Simulation summary

| crystal | space group | system | theory | remark | result |
|---|---|---|---|---|---|
| clean m-HfO2(-111) | - | surface Hf atom (bonded to 6 O, and to Se of the adsorbate; 1.3 Å below the adsorbate-free surface's top heavy atom; one of 2 alike) beside reacted H2Se (split into HSe (on Hf) and H (on O)), coverage 0.76 per nm² | r²SCAN+rVV10 | other products may be lower | minimum Hf–O bond length 2.05 angstrom; longest Hf-O bond distance 2.21 angstrom; Hf–Se(ads) bond length 2.79 angstrom |
| reaction ScCp2Cl* → ScCpCl* + (Cp)* on Al/Sc-terminated Al3Sc(111) precovered with 2.5 (Cp) per nm² | - | 2.03 nm² cell | harmonic transition-state theory on RPBE//rev-vdW-DF2 | an adsorbed state may be short-lived; the path may rise further; a lower path may have been missed; only an estimate, as no saddle converged; may be too fast, as any rise to the separated fragments isn't counted; DFT didn't follow the whole path | log10(k1/s⁻¹), forward step, T = 200 °C -6.8; log10(k1/s⁻¹), forward step, T = 300 °C -3.3; log10(k1/s⁻¹), forward step, T = 400 °C -0.9 |
| dissociation of adsorbed SiIN(CH3)2 to adsorbed N(CH3)2 and SiI on Si-terminated HfSi(210) (lattice constants b < c < a) | - | - | RPBE//rev-vdW-DF2 | - | activation energy from the adsorbed reactant 0.76 eV |
| rutile O2Sn | P42/mnm | Pd substituting for Sn, net spin 0 μB at charge 0 and 1 μB at charge -1 | r²SCAN + one-dimensional multiphonon theory with HSE06 coupling | one charge would lose its carrier to a band; such values missed their lab check badly, and real capture can be far faster | σn (direct multiphonon, 300 K, q = 0) 1.2e-23 cm² |
| a Si dangling bond (backed by two Si and one O) near the interface of SiO2 on Si(001) under 1.5% biaxial compression | - | 0.7 Å into the Si from interface 2, total charge 0, reaction: Si• + H2 → Si-H + H | r²SCAN+rVV10 | one path at one site in one model; the released atom ends up bonded, not free; the same calculation in HSE06 missed its lab check | forward activation energy 0.39 eV; activation energy for the reverse reaction, Ea,r 0.41 eV; energy difference between final and initial states, E_f − Ei -0.02 eV |
| the aqueous conversion of [Ce(HO2)(O2)(H2O)5]⁺ (roughly capped square antiprismatic, singlet, ligand bound by 3 O and 1 OH, protonated at coordinated O) to [Ce(HO2)(O2)(H2O)4]⁺ (dodecahedral, singlet, ligand bound by 3 O and 1 OH, protonated at coordinated O) | - | balanced by liquid water; ligand, in any protonation state: peroxide | PBE0-D3(BJ)/SMD//B3LYP-D4 with no outer waters | not checked against measurements | ΔG°(25 °C) -8.4 kJ mol⁻¹ |
| BN | F-43m | C on B's site next to Mg on B's site, charge -2 | DFT-r2SCAN | such values missed their lab check, which had only other elements | B 1s initial-state CLS (binding-energy scale, perfect-crystal reference) of one atom at a distance of 2.0 Å from the defect centre -1.20 eV; B 1s initial-state CLS (binding-energy scale, perfect-crystal reference) of one atom at a distance of 2.3 Å from the defect centre -0.94 eV; B 1s initial-state CLS (binding-energy scale, perfect-crystal reference) of one atom at a distance of 2.6 Å from the defect centre -1.83 eV; B 1s binding energy shift from the defect-free crystal in the initial-state approximation, for one atom 2.7 Å from the defect centre (lower value of 2 site types at this distance) -1.52 eV; B 1s BE shift vs. defect-free bulk in the initial-state approximation (single atom 2.7 Å from the defect centre, higher-valued of 2 environments at this distance) -0.94 eV; B 1s initial-state CLS (binding-energy scale, perfect-crystal reference) of one atom at a distance of 3.0 Å from the defect centre -1.55 eV |
| zinc-blende AlAs | - | interstitial Ga, in the lowest form on its migration path | DFT-HSE06 | not checked against measurements | one third of the trace of the isotropic elastic dipole tensor, Tr(P)/3, in the +1 charge state with the Fermi energy at the valence-band edge (positive if the defect expands the lattice) 7.3 eV |
| NZr | Fm-3m | Nb dissolved, rich limits set by the pure elements or spontaneous vacancies, ignoring other compounds | optB86b-vdW on r²SCAN geometries | not checked against measurements | Zr-rich equilibrium activation enthalpy of interstitial diffusion, with its most stable site as the zero of energy 10.08 eV; N-rich equilibrium activation enthalpy of interstitial diffusion, with its most stable site as the zero of energy 12.90 eV |
| reaction SiH3CH3* → CH3* + SiH3* on Ni-terminated δ-Ni2Si(100) (axes b < a < c) precovered with 5.7 CO per nm² | - | 1.05 nm² cell | rev-vdW-DF2 | not checked against measurements; the layer rearranges into a higher form than its reference, and a lower one may exist | ΔrE for separately adsorbed species 0.37 eV |
| interstitial oxygen near the 4H-SiC(11-20)/SiO2 interface | - | 7.4 Å into the 4H-SiC from interface 2, bonded to 1 C + 2 Si at charge +2, bonded to 4 Si at charge -2 | DFT-HSE06 | one site in one model; one charge is only metastable; this method missed its lab check | trap energy ET − EV for the 0/-1 transition, with respect to the a-SiO2 valence band 5.65 eV; (0/-1) charge transition level below the CBM of amorphous SiO2 1.82 eV |
| octafluorocyclobutane adsorbed on fluorinated bixbyite Y2O3(111), with 3.1 bridging F per nm² | - | coverage 0.52 per nm², intact | r²SCAN+rVV10 | not checked against measurements | adsorption energy E_ads (negative = exothermic) -0.65 eV |
| amorphous In-Ga-Zn oxide (In:Ga:Zn = 3:2:1) | - | In atom (bonded to 5 O at 2.04 to 2.24 Å), defect-free, quenched sample 6 | DFT-r2SCAN | such values missed their lab check, which had only other elements; a learned potential made the glass | ¹¹⁵In NQCC (C_Q) -280 MHz; asymmetry parameter η of the electric field gradient tensor 0.50 |
| Al(CH3)3* dissociation to Al(CH3)2* and CH3* on the Al-terminated Al3Ta(110) surface at a precoverage of 8.6 Cl nm⁻² | - | 1.4 nm² cell | r²SCAN+rVV10//rev-vdW-DF2 | the same calculation in rev-vdW-DF2 missed its lab check on clean surfaces' barriers; the layer has a lower arrangement that the search missed; the surface itself rearranges; counts from the reactant's rearranged layer; the top may be too high, as its layer is in a higher form than the reactant's; may include a further rebuilding of the surface; any barrier to entering the layer is left out; only an estimate, as no saddle converged | ETS − E(gas-phase reactant) 0.15 eV |
| substitutional chlorine impurity (Cl_O) in amorphous In-Ga-Zn-O of composition In:Ga:Zn = 2:1:1 | - | mean over sites | DFT-HSE06 | a learned potential made the glass; not checked against measurements; a lower hop is often missed; one hop doesn't show how mobile it is | lowest single-hop migration barrier of Cl, charge +1 1.74 eV |
| the aqueous cleavage of the Si-Br bond of Si(SiH3)3-Br (a cluster model of silicon after a halogen's etch) by HF2⁻ | - | 4 further explicit waters, etchant at 1 mol/L, associative path | LC-ωPBE-D3(BJ)/SMD//B3LYP-D4 | this method missed its lab check | G_rel of the reactant complex (RC) at 25 °C, with the infinitely separated reactants set to zero 23.3 kJ mol⁻¹; Gibbs free energy change for forming the intermediate adduct from the separated reactants at 25 °C -10.7 kJ mol⁻¹; G(product complex) − G(separated reactants) at 25 °C -28.7 kJ mol⁻¹ |
| a single Ga adatom on 4H-SiC(0001), with one H on each top Si atom | - | - | HSE06+D3(BJ)//r²SCAN+rVV10 | the same calculation in r2SCAN+rVV10 missed its lab check on metal adatoms | adatom adsorption energy E_ads (gas-phase atom as zero, negative if bound) -0.532 eV |
| interstitial Ga near the interface of amorphous Al2O3 on amorphous InGaZn4O7 | - | 1.0 Å into the amorphous InGaZn4O7 from interface 1, bonded to 5 O at charge +3, bonded to 3 O + 1 Zn at charge +1 | TASK | one site in one model; one charge is only metastable; includes a wider rearrangement of the stack; the defect moves or rebonds away from this site; the same calculation in HSE06 missed its lab check | trap energy ET − EV for the +3/+2 transition, with respect to the a-InGaZn4O7 valence band 3.10 eV |
| Ga3AlP4 | P-43m | Te on P's site, an ordered alloy | DD-RSH-CAM + a hydrogenic model with r²SCAN's band mass | this method missed its lab check | trap level Et − Ev (+1/0) 2.33 eV; trap depth Ec − Et (+1/0) 0.04 eV |
| aqueous [TeOF3(OH)]²⁻ | - | square pyramidal, singlet | ωB97M-V/SMD//B3LYP-D4 with 12 explicit outer waters | - | total outer-water charge (IAO) -0.54 e |
| initially bare bixbyite In2O3(111), after adsorbing 5.1 HBr per nm² | - | removal of one surface atom as InBr3(g), 1.78 nm² cell | HSE06//r²SCAN+rVV10 | not checked against measurements; a rebuilt layer, which a real surface needn't reach; an upper bound | removal energy of the most easily removed site found, with surface species providing any ligands 1.47 eV |
| amorphous In-Ga-Zn oxide (In:Ga:Zn = 1:4:1) | - | O atom (bonded to 1 In and 3 Ga at 1.84 to 2.61 Å), defect-free, quenched sample 6 | DFT-r2SCAN | such values missed their lab check; a learned potential made the glass | ¹⁷O quadrupole coupling constant (C_Q) 3.20 MHz; asymmetry parameter η of the electric field gradient tensor 0.30 |
| HfF4 surface with (100) orientation | - | ligand transfer F* + AlH(CH3)2 → H* + AlF(CH3)2, which hands H to a top Hf atom (originally bonded to 6 F), 1.52 nm² cell | r²SCAN+rVV10 | - | product-state length of the new H-Hf bond 1.82 angstrom |
| germanium (100) surface, initially bare with p(2×2) buckled dimers, with 12.5 × 10¹⁴ S atoms/cm² adsorbed | - | removal of one surface atom as GeS(g), 1.28 nm² cell | RPBE//r²SCAN+rVV10 | not checked against measurements; a rebuilt layer, which a real surface needn't reach; an upper bound | removal energy of the most easily removed site found, with surface species providing any ligands 1.87 eV |
| CTa2 | P-3m1 | interstitial Fe | PBEsol on r²SCAN geometries | not checked against measurements | Fe defect formation energy (reference: elemental bulk Fe) 4.03 eV |
| Si | Fd-3m | ordered alloy with N substituting for 1 of 16 Si atoms, neutral Si15N cell of symmetry R3m, in shear on (111) along [11-2], other stresses relaxed | DFT-r2SCAN | the cell distorts with no load, and only one orientation of that was followed | shear component of the Cauchy stress at an imposed shear strain of 1.4% 0.66 GPa; shear component of the Cauchy stress at an imposed shear strain of 3.5% 1.58 GPa; shear component of the Cauchy stress at an imposed shear strain of 7% 2.96 GPa; shear component of the Cauchy stress at an imposed shear strain of 10.5% 4.10 GPa; shear component of the Cauchy stress at an imposed shear strain of 12.2% 4.58 GPa; shear component of the Cauchy stress at an imposed shear strain of 14% 4.99 GPa |
| antipolar orthorhombic (Pbca) Hf0.5Zr0.5O2 with Si on 3.12% of the cation sites and uncompensated vacancies on 3.12% of the O sites | - | stress-free, one quasi-random Zr16Hf15SiO62 cell | DFT-PBEsol | not checked against measurements; an electronic state is unsure | relative energy (polar Pca2_1 phase = 0) -0.2 meV per formula unit |
| Al3Zr | Pm-3m | complex of interstitial N and a Zr vacancy defect | PBEsol + defect scattering theory | not checked against measurements | residual resistivity per atomic percent in the dilute limit 19.7 μΩ cm per at.% |
| hydroxylated anatase TiO2(001) surface (4.7 terminal OH/nm²) | - | Ti atom (in C8H19O3Ti; bonded to 3 O, and to 2 O of the surface) of the adsorbed product of the step O-Ti(OtBu)3* + H2O → O-Ti(OH)(OtBu)2* + tBuOH (earlier: Ti(OtBu)4 binds at O-H and loses OtBu as tBuOH), coverage 0.78 per nm² | r²SCAN ΔSCF on r²SCAN+rVV10 geometries | its lab check passed, but had no case like this; the real surface's full reconstruction is left out; the product may have lower forms; less sure for a transition metal in a compound | Ti 2p3/2 chemical shift referenced to the substrate's own Ti 2p3/2 line -0.59 eV; Ti 2p3/2 BE shift from the substrate line (initial-state part only) -0.99 eV; final-state contribution to the Ti 2p3/2 core-level shift relative to the substrate peak 0.40 eV |
| CH3CHOH adsorbed on Rh(111) precovered with 1.9 acac per nm² | - | 1.57 nm² cell, acac: acetylacetonate | RPBE//rev-vdW-DF2 | the same calculation in rev-vdW-DF2 missed its lab check on clean surfaces; the clean surface's cell may differ in width | change in adsorption energy relative to the clean surface (positive = weaker binding) 0.41 eV |
| free-standing (001) slab of polar orthorhombic (Pca21) ZrO2 with 6 cation layers | - | polar axis c, 1×2 cell, with 2 × (OH⁻ added on the positive face and H⁺ added on the negative face), doped with 1 Y for Zr and 1 interstitial H per 53 Å² cell, dopants in the outermost cation layer at the polarization's negative face | r²SCAN+rVV10 | not checked against measurements | Y solution energy with bixbyite Y2O3 and H2O as sources and monoclinic ZrO2 as sink -1.571 eV per Y |
| pristine GaN (10-10) facet | - | surface N atom (bonded to 3 Ga, and to N of the adsorbate; 0.1 Å below the adsorbate-free surface's top heavy atom) beside intact adsorbed N2O, coverage 1.01 per nm² | r²SCAN+rVV10 | - | interatomic distance between bonded N and Ga atoms 1.94 angstrom; N–N bond length to the adsorbate 1.45 angstrom |